rhombohedral Fe₃Ni₅ in R3̄m, (0001) biaxial strain, ε = +0.8% / r2SCAN / magnetic moment: 1.51 μB per atom
tetragonal IrTaTi₂ in P4/mmm / vdW-DF-C09 / density of states within about 0.2 eV of the Fermi level: 0.901 states/eV per atom / mean Fermi velocity: 3.566 10⁵ m/s
tetragonal Ga₄Mn₃PdY₂ in P4̄m2 / v2-sregTM / magnetic moment: 1.04 μB per atom
orthorhombic BaCa₃Se₄ in Imma / HSE06 / energy relative to the P4/mmm order: -3.673 meV/atom
tetragonal O₃Sc₄ in I4/mmm / PBEsol / formation energy: -2.65 eV per atom
rhombohedral C₃Hf₂N₄Zr₅ in R3m, at a pressure of 12 GPa / r2SCAN / lattice constant a: 3.222 Å / lattice constant c: 55.24 Å / density: 9.078 g/cm³ / mean distance to the nearest neighbour: 2.261 Å / shortest distance from Zr to its first shell of neighbours: 2.255 Å / longest distance from Zr to its first shell of neighbours: 2.328 Å
ZrAu4 in I4/m, +2% biaxial strain in the (001) plane / PBEsol / volume: 17.7 Å³ per atom
trigonal Al₃AsInSb₃ in P3m1, (112̄0)-plane biaxial strain: +2%, cell clamped out of plane / PBEsol / calculated band gap: 0.00 eV
tetragonal Co₂GaZn in I4/mmm / PBEsol / density of states within about 0.4 eV of the Fermi level: 1.020 states/eV per atom / shear modulus (Hill average): 40.55 GPa / Young's modulus (Hill average): 112.3 GPa / highest zone-centre vibration of the computed cell: 263.8 cm⁻¹ / largest spin moment on one atom: 1.261 μB / Poisson's ratio (Hill average): 0.385
orthorhombic Co₄Ga₃Mn in Pmmm / PBEsol / volume: 11.5 Å³ per atom
Sr4Sn3O10 in I4/mmm / r2SCAN+rVV10 / calculated smallest direct gap: 3.104 eV
tetragonal Al₆Cu₄IrNi in P4mm, constrained to the Ru₄IrNiAl₆ lattice / HISS / calculated band gap: 0.00 eV
triclinic AgCu₃Hf₂S₄Se₂ in P1 / HSE06 / calculated band gap: 1.70 eV
orthorhombic C₃H₂₀N₄S₁₀ in Fmm2 / HSE06+D3(BJ) / electron effective mass: 0.97 electron masses
MgMnCoPt in P42/mmc / MACE-MPA-0 (machine-learned potential) / volume: 14.1 Å³ per atom
CaB2Se4 in Cccm / LDA / calculated smallest direct gap: 1.464 eV
Ta2Ir5Fe in Amm2 / r2SCAN / calculated band gap: 0.00 eV
hexagonal Ga₂La in P6/mmm / HISS / lowest optical phonon at the zone centre (negative if imaginary): 72.84 cm⁻¹
trigonal IrNi₂Si₄V₂ in P3m1 / PBEsol / volume: 14.1 Å³ per atom
Sn2HfH8 in C2/m / rev-vdW-DF2 / mean distance from the H site to its first shell of neighbours: 1.998 Å
trigonal Al₁₀TaW in P312 / r2SCAN / volume: 15.5 Å³ per atom
rhombohedral BiKSTe in R3m / PBEsol / elastic constant C33: 49.26 GPa / elastic constant C44: 20.23 GPa / Poisson's ratio (Hill average): 0.263 / longitudinal speed of sound in a polycrystal: 3.264 km/s / transverse speed of sound in a polycrystal: 1.851 km/s / elastic Debye temperature: 195.0 K
tetragonal AlCa₅Mg₄ in P4/mmm / r2SCAN / density of states within about 0.2 eV of the Fermi level: 0.686 states/eV per atom
monoclinic Cu₅Rh in P2/m / MACE-MPA-0 (machine-learned potential) / lowest optical phonon at the zone centre (negative if imaginary): 82.61 cm⁻¹
γ-Ge₄O₉Pb / HSEsol / calculated smallest direct gap: 5.336 eV
rhombohedral PbS₄Zn₃ in R3m / PET-OMAD-S (machine-learned potential) (remark: without LO-TO splitting) / highest zone-center phonon: 337 cm⁻¹
monoclinic O₃PdTe in P2₁/m, (001)-plane biaxial strain: +2%, cell clamped out of plane / N12 / onset of strong absorption (10 per μm): 1.820 eV / reflectance at 589 nm: 25.37 % / refractive index at 589 nm: 2.780 / extinction coefficient at 589 nm: 0.782 / refractive index at 193 nm: 1.757 / extinction coefficient at 193 nm: 1.442
LiICl2 in P63/mmc / SOGGA11 / formation energy: -0.61 eV per atom
LiAlHf2O6 in Pmm2 / r2SCAN / volume: 12.5 Å³ per atom
cubic Br₆K₂Ta in Fm3̄m, constrained to the K₂TaCl₆ lattice / PBEsol / density of states within about 0.2 eV of the Fermi level: 0.608 states/eV per atom
CSe2 in Pbcn / HSE06+D3(BJ) / calculated smallest direct gap: 2.936 eV
monoclinic AlCu₄InS₆ in Cm, under uniaxial strain of +2% in the [001] direction / r2SCAN / lattice constant a: 6.535 Å / lattice constant b: 11.26 Å / lattice constant c: 6.656 Å / density: 4.269 g/cm³ / mean distance to the nearest neighbour: 2.282 Å / shortest distance from Cu to its first shell of neighbours: 2.252 Å